Q: What does HSE06 ΔSCF on r²SCAN+rVV10 geometries give for a C atom (in C7H12HfNO; bonded to 3 H and N; one of 2 alike) of the adsorbed product of the step O-Hf(C5H5)(NMe2)2* + H2O → O-Hf(C5H5)(NMe2)(OH)* + HNMe2 (earlier: HfCp(NMe2)3 binds at O-H and loses NMe2 as HNMe2) on non-crystalline HfO<sub>2</sub> carrying 6.7 OH per nm² of surface (surface coverage 0.84 nm⁻²) (remark: not checked against measurements; one small patch, and a learned potential made the glass; the product may have lower forms)?
A: The ΔBE(C 1s) vs. C bonded to 3 H and 1 N in HfCp(NMe2)3(g) is -0.66 eV.